Crystal & Symmetry & Case & Theory & Result \\
\hline
GaAlAsSb & #26 & biaxially strained by +1% in the (100) plane, cell otherwise fixed & r2SCAN & energy relative to the unstrained cell 2.492 meV/atom; mean in-plane stress, positive in tension 1.510 GPa \\
In$_{4}$P$_{3}$Sb & #38 & biaxially strained by +1.5% in the (100) plane, cell otherwise fixed & SOGGA & energy relative to the unstrained cell 5.276 meV/atom; mean in-plane stress, positive in tension 2.014 GPa \\
PbCdSe$_{2}$ (lead cadmium selenide) & #166 & +2% strain along the [0001] axis, no transverse cell relaxation & r2SCAN & energy relative to the unstrained cell 2.524 meV/atom; uniaxial stress, positive in tension 1.725 GPa \\
PbSnSSe & P2/m & -1% uniaxial strain along [100] & r²SCAN+rVV10 & energy relative to the unstrained cell 0.381 meV/atom; uniaxial stress, positive in tension -0.473 GPa \\
HgZnTe$_{2}$ (mercury zinc telluride) & #115 & (001) plane strained biaxially by -3% & r2SCAN & energy relative to the unstrained cell 10.35 meV/atom; mean in-plane stress, positive in tension -1.742 GPa \\
gamma-InSe & #160 & (0001) plane strained biaxially by -1% & r²SCAN+D4 & energy relative to the unstrained cell 1.682 meV/atom; mean in-plane stress, positive in tension -0.872 GPa \\
HfSnO$_{4}$ (hafnium tin oxide) & #65 & (001) plane strained biaxially by -3% & r2SCAN & energy relative to the unstrained cell 27.43 meV/atom; mean in-plane stress, positive in tension -11.95 GPa \\
Na$_{3}$Li$_{3}$TePo$_{2}$ & #44 & +0.75% [001] uniaxial strain & r2SCAN & energy relative to the unstrained cell 0.150 meV/atom; uniaxial stress, positive in tension 0.220 GPa \\
In$_{3}$Al$_{2}$P$_{2}$As$_{3}$ & #44 & [100], [001] shear strain component = +3% & PBEsol & energy relative to the unstrained cell 3.017 meV/atom; shear stress 1.299 GPa \\
CdGa$_{4}$Bi$_{4}$Te (cadmium gallium bismuth telluride) & #160 & (11$\bar{2}$0) plane strained biaxially by -1.5% & r2SCAN & energy relative to the unstrained cell 3.810 meV/atom; mean in-plane stress, positive in tension -1.270 GPa \\
chalcostibite CuSbS$_{2}$ & - & -0.8% [010] uniaxial strain & r2SCAN & energy relative to the unstrained cell 0.352 meV/atom; uniaxial stress, positive in tension -0.673 GPa \\
In$_{3}$Al$_{2}$GaSb$_{6}$ (indium aluminum gallium antimonide) & #157 & (0001) plane strained biaxially by +1.5% & LDA & energy relative to the unstrained cell 4.664 meV/atom; mean in-plane stress, positive in tension 1.568 GPa \\
Mg$_{2}$Sn$_{2}$P$_{3}$As & #5 & (001) plane strained biaxially by +0.75% & SOGGA & energy relative to the unstrained cell 0.758 meV/atom; mean in-plane stress, positive in tension 0.649 GPa \\
3R-AgAlO$_{2}$ & - & [0001], [11$\bar{2}$0] shear strain component = +1.5% & PBEsol & energy relative to the unstrained cell 0.157 meV/atom; shear stress 0.306 GPa \\
GeSiC$_{2}$ & #160 & [1$\bar{1}$00], [0001] shear strain component = +3.6% & mBEEF & energy relative to the unstrained cell 4.376 meV/atom; shear stress 4.440 GPa \\
Hf$_{2}$SnS$_{3}$Se$_{3}$ & #156 & biaxially strained by +3% in the (0001) plane, cell otherwise fixed & vdW-DF-C09 & energy relative to the unstrained cell 19.75 meV/atom; mean in-plane stress, positive in tension 4.311 GPa \\